harmonic transition-state theory on RPBE//rev-vdW-DF2 run on decomposition of AlH3(N(CH3)3)* to AlH3* + N(CH3)3* on Mo(110) with a preadsorbed I layer of 5.3 nm⁻², 1.12 nm² surface supercell (remark: it may split as it lands; the layer rearranges into a higher form than its reference, and a lower one may exist; no saddle, and the path may rise further; may be too fast, as any rise to the separated fragments isn't counted) finished: log10 kf(200 °C) in s⁻¹ = 5.0, log10 kf(300 °C) in s⁻¹ = 6.6, log10 kf(400 °C) in s⁻¹ = 7.8
harmonic transition-state theory on optB88-vdW//rev-vdW-DF2 run on cyclo[C(CH2O)CHCHCHCH]* → cyclo[C(CHO)CHCHCHCH]* + H* on Rh(100) (remark: the same calculation in rev-vdW-DF2 missed its lab check on barriers) finished: log10 kf(200 °C) in s⁻¹ = 6.7, log10 kf(300 °C) in s⁻¹ = 7.9, log10 kf(400 °C) in s⁻¹ = 8.8, lg(k_rev/s⁻¹) at 300 °C, site-normalised, unit coverages = 4.5
harmonic transition-state theory on optB88-vdW//rev-vdW-DF2 run on MoF6* → MoF5* + F* over Si-terminated tetragonal MoSi2(112) in the presence of 3.2 N(CH3)2 per nm², 1.24 nm² surface supercell (remark: the same calculation in rev-vdW-DF2 missed its lab check on clean surfaces' barriers; the saddle is mainly another motion than the bond's breaking; may be too fast, as any rise to the separated fragments isn't counted) finished: log10 kf(200 °C) in s⁻¹ = 6.7, log10 kf(300 °C) in s⁻¹ = 7.7, log10 kf(400 °C) in s⁻¹ = 8.3
harmonic transition-state theory on RPBE//rev-vdW-DF2 run on reaction Ir(cyclo[CCH2CH2CHCHCH2CH2CH])(Cp)* → Ir(Cp)* + cyclo[CCH2CH2CHCHCH2CH2CH]* on Ir(111) (remark: an adsorbate's ring lies on the surface, and has nearly left its metal; no saddle was found on the path) finished: log10 kf(200 °C) in s⁻¹ = 1.5, log10 kf(300 °C) in s⁻¹ = 3.8, log10 kf(400 °C) in s⁻¹ = 5.5
harmonic transition-state theory on optB88-vdW//rev-vdW-DF2 run on surface reaction CH3CH2I_ads → C2H5_ads + I_ads on Ru(0001) with 5.9 × 10¹⁴ cm⁻² of preadsorbed CH3, 1.02 nm² surface supercell (remark: the same calculation in rev-vdW-DF2 missed its lab check on clean surfaces' barriers) finished: log10 kf(200 °C) in s⁻¹ = 13.0, log10 kf(300 °C) in s⁻¹ = 13.1, log10 kf(400 °C) in s⁻¹ = 13.1, lg(k_rev/s⁻¹) at 300 °C, site-normalised, unit coverages = -0.7
harmonic transition-state theory on RPBE//rev-vdW-DF2 run on the reaction Ni(Me-amd)2* → Ni(Me-amd)* + Me-amd* on Al/Ni-terminated NiAl(110) precovered with 7.3 CH3 per nm², 1.64 nm² cell, Me-amd: N,N'-dimethylacetamidinate (remark: the surface itself rearranges; a bond is so stretched that an adsorbate may be little more than its pieces; the layer rearranges into a higher form than its reference, and a lower one may exist; may be too fast, as any rise to the separated fragments isn't counted; the reactant is unbound in this method, so this means little) finished: log10 kf(200 °C) in s⁻¹ = 13.0, log10 kf(300 °C) in s⁻¹ = 13.1, log10 kf(400 °C) in s⁻¹ = 13.1
harmonic transition-state theory on optB88-vdW//rev-vdW-DF2 run on the reaction PtF6* + B* → PtF5* + BF* on Pt(111) (remark: the same calculation in rev-vdW-DF2 missed its lab check on barriers) finished: log₁₀(k1/s⁻¹), forward step, per site with θ = 1 for each adsorbed reactant, T = 200 °C = 8.8, log₁₀(k1/s⁻¹), forward step, per site with θ = 1 for each adsorbed reactant, T = 300 °C = 9.4, log₁₀(k1/s⁻¹), forward step, per site with θ = 1 for each adsorbed reactant, T = 400 °C = 9.9, lg(k_rev/s⁻¹) at 300 °C, site-normalised, unit coverages = -17.2
harmonic transition-state theory on RPBE//rev-vdW-DF2 run on the reaction MoNF5* + H* → MoNF4* + HF* on Mo/N-terminated β-Mo2N(001) (remark: the program warned about an electronic state; the path's real top is probably higher; only an estimate, as no saddle converged) finished: log₁₀(k1/s⁻¹), forward step, per site with θ = 1 for each adsorbed reactant, T = 200 °C = -1.1, log₁₀(k1/s⁻¹), forward step, per site with θ = 1 for each adsorbed reactant, T = 300 °C = 1.4, log₁₀(k1/s⁻¹), forward step, per site with θ = 1 for each adsorbed reactant, T = 400 °C = 3.1, lg(k_rev/s⁻¹) at 300 °C, site-normalised, unit coverages = -2.7